Simulation summary

Sr3Al2P4 (C2/c)
functional: r2SCAN shifted to the HSE06 gap
theoretical absorption onset relative to the band gap: 0.59 eV
direct absorption onset at α = 10 μm⁻¹: 2.86 eV
coefficient of direct absorption for 589 nm light: 0.030 per μm
η_max of an ideal 0.5 μm thick solar cell (direct transitions only): 10.7 %

CePmO2Te (I4mm)
functional: r2SCAN shifted to the HSE06 gap
remark: 4f levels left out
theoretical absorption onset relative to the band gap: 0.41 eV
direct absorption onset at α = 10 μm⁻¹: 3.01 eV
coefficient of direct absorption for 589 nm light: 0.00 per μm
η_max of an ideal 0.5 μm thick solar cell (direct transitions only): 5.9 %

GaPoBr (Pnnm)
functional: r2SCAN shifted to the HSE06 gap + SOC
theoretical absorption onset relative to the band gap: 0.04 eV
direct absorption onset at α = 10 μm⁻¹: 2.11 eV
coefficient of direct absorption for 589 nm light: 9.8 per μm
η_max of an ideal 0.5 μm thick solar cell (direct transitions only): 30.9 %

Ba3CdSb2O9 (P-3m1)
functional: r2SCAN shifted to the HSE06 gap
theoretical absorption onset relative to the band gap: 0.64 eV
direct absorption onset at α = 10 μm⁻¹: 4.91 eV
coefficient of direct absorption for 589 nm light: 0.18 per μm
η_max of an ideal 0.5 μm thick solar cell (direct transitions only): 12.0 %

anti-K2NiF4-type Sr4P2O
functional: r2SCAN+rVV10 shifted to the HSE06 gap
theoretical absorption onset relative to the band gap: 0.07 eV
direct absorption onset at α = 10 μm⁻¹: 2.88 eV
coefficient of direct absorption for 589 nm light: 2.9 per μm
η_max of an ideal 0.5 μm thick solar cell (direct transitions only): 21.6 %

bismuth magnesium titanate (Bi2MgTiO6) (P4mm)
functional: r2SCAN shifted to the HSE06 gap + SOC
theoretical absorption onset relative to the band gap: 0.90 eV
direct absorption onset at α = 10 μm⁻¹: 3.19 eV
coefficient of direct absorption for 589 nm light: 0.00 per μm
η_max of an ideal 0.5 μm thick solar cell (direct transitions only): 3.1 %

LiBr7 (P-1)
functional: r2SCAN+rVV10 shifted to the HSE06 gap
theoretical absorption onset relative to the band gap: 0.19 eV
direct absorption onset at α = 10 μm⁻¹: 2.67 eV
coefficient of direct absorption for 589 nm light: 0.00 per μm
η_max of an ideal 0.5 μm thick solar cell (direct transitions only): 11.5 %

Ag5BiTe4 (Pmmn)
functional: r2SCAN+rVV10 shifted to the HSE06 gap
theoretical absorption onset relative to the band gap: 0.28 eV
direct absorption onset at α = 10 μm⁻¹: 1.56 eV
coefficient of direct absorption for 589 nm light: 44 per μm
η_max of an ideal 0.5 μm thick solar cell (direct transitions only): 7.7 %

CuAt (I4/m)
functional: r2SCAN+rVV10 shifted to the HSE06 gap
theoretical absorption onset relative to the band gap: 0.10 eV
direct absorption onset at α = 10 μm⁻¹: 1.92 eV
coefficient of direct absorption for 589 nm light: 13 per μm
η_max of an ideal 0.5 μm thick solar cell (direct transitions only): 29.2 %

K3Sc3HfS8 (R-3m)
functional: r2SCAN shifted to the HSE06 gap
theoretical absorption onset relative to the band gap: 0.82 eV
direct absorption onset at α = 10 μm⁻¹: 3.45 eV
coefficient of direct absorption for 589 nm light: 0.00 per μm
η_max of an ideal 0.5 μm thick solar cell (direct transitions only): 3.4 %

Sr2Co2O5 (P4/mmm)
functional: r2SCAN+U shifted to the HSE06 gap
theoretical absorption onset relative to the band gap: 0.31 eV
direct absorption onset at α = 10 μm⁻¹: 3.56 eV
coefficient of direct absorption for 589 nm light: 0.00 per μm
η_max of an ideal 0.5 μm thick solar cell (direct transitions only): 5.8 %

TlPbPSe4 (Pna21)
functional: r2SCAN+rVV10 shifted to the HSE06 gap
theoretical absorption onset relative to the band gap: 0.37 eV
direct absorption onset at α = 10 μm⁻¹: 2.74 eV
coefficient of direct absorption for 589 nm light: 0.46 per μm
η_max of an ideal 0.5 μm thick solar cell (direct transitions only): 15.6 %

FeBr2Cl (Imm2)
functional: r2SCAN+U+rVV10 shifted to the HSE06 gap
theoretical absorption onset relative to the band gap: 0.16 eV
direct absorption onset at α = 10 μm⁻¹: 2.78 eV
coefficient of direct absorption for 589 nm light: 0.00 per μm
η_max of an ideal 0.5 μm thick solar cell (direct transitions only): 9.6 %

MnCrWO6 (P-1)
functional: r2SCAN+U shifted to the HSE06 gap
theoretical absorption onset relative to the band gap: 0.17 eV
direct absorption onset at α = 10 μm⁻¹: 2.57 eV
coefficient of direct absorption for 589 nm light: 0.00 per μm
η_max of an ideal 0.5 μm thick solar cell (direct transitions only): 13.5 %

Cs2ZnPdCl6 (I4/mmm)
functional: r2SCAN+rVV10 shifted to the HSE06 gap
theoretical absorption onset relative to the band gap: 0.30 eV
direct absorption onset at α = 10 μm⁻¹: 2.75 eV
coefficient of direct absorption for 589 nm light: 0.00 per μm
η_max of an ideal 0.5 μm thick solar cell (direct transitions only): 6.7 %

Ca2PaScP4 (P2/m)
functional: r2SCAN shifted to the HSE06 gap
theoretical absorption onset relative to the band gap: 0.17 eV
direct absorption onset at α = 10 μm⁻¹: 1.62 eV
coefficient of direct absorption for 589 nm light: 36 per μm
η_max of an ideal 0.5 μm thick solar cell (direct transitions only): 23.3 %

ErAsTe (Pnma)
functional: r2SCAN shifted to the HSE06 gap
remark: 4f levels left out
theoretical absorption onset relative to the band gap: 0.08 eV
direct absorption onset at α = 10 μm⁻¹: 1.14 eV
coefficient of direct absorption for 589 nm light: 30 per μm
η_max of an ideal 0.5 μm thick solar cell (direct transitions only): 16.1 %

K3Pu2SbTe6 (C2/m)
functional: r2SCAN+rVV10 shifted to the HSE06 gap
theoretical absorption onset relative to the band gap: 0.19 eV
direct absorption onset at α = 10 μm⁻¹: 3.23 eV
coefficient of direct absorption for 589 nm light: 0.83 per μm
η_max of an ideal 0.5 μm thick solar cell (direct transitions only): 18.1 %

CsTlPbBr6 (P312)
functional: r2SCAN+rVV10 shifted to the HSE06 gap
theoretical absorption onset relative to the band gap: 0.28 eV
direct absorption onset at α = 10 μm⁻¹: 3.28 eV
coefficient of direct absorption for 589 nm light: 0.00 per μm
η_max of an ideal 0.5 μm thick solar cell (direct transitions only): 5.5 %

CaMoF6 (C2/m)
functional: r2SCAN+U shifted to the HSE06 gap
theoretical absorption onset relative to the band gap: 2.33 eV
direct absorption onset at α = 10 μm⁻¹: 6.03 eV
coefficient of direct absorption for 589 nm light: 0.00 per μm
η_max of an ideal 0.5 μm thick solar cell (direct transitions only): 0.3 %

BaIn2Te4 (I422)
functional: r2SCAN+rVV10 shifted to the HSE06 gap
theoretical absorption onset relative to the band gap: 0.85 eV
direct absorption onset at α = 10 μm⁻¹: 2.62 eV
coefficient of direct absorption for 589 nm light: 0.074 per μm
η_max of an ideal 0.5 μm thick solar cell (direct transitions only): 9.4 %

Tl2USe2S2 (Immm)
functional: r2SCAN shifted to the HSE06 gap + SOC
theoretical absorption onset relative to the band gap: 0.40 eV
direct absorption onset at α = 10 μm⁻¹: 0.88 eV
coefficient of direct absorption for 589 nm light: 29 per μm
η_max of an ideal 0.5 μm thick solar cell (direct transitions only): 8.2 %

PbPtBr6 (C2/c)
functional: r2SCAN+rVV10 shifted to the HSE06 gap
theoretical absorption onset relative to the band gap: 0.07 eV
direct absorption onset at α = 10 μm⁻¹: 2.73 eV
coefficient of direct absorption for 589 nm light: 0.00 per μm
η_max of an ideal 0.5 μm thick solar cell (direct transitions only): 10.7 %

Li2CdZrSe4 (P2/m)
functional: r2SCAN shifted to the HSE06 gap
theoretical absorption onset relative to the band gap: 0.25 eV
direct absorption onset at α = 10 μm⁻¹: 2.35 eV
coefficient of direct absorption for 589 nm light: 3.5 per μm
η_max of an ideal 0.5 μm thick solar cell (direct transitions only): 25.7 %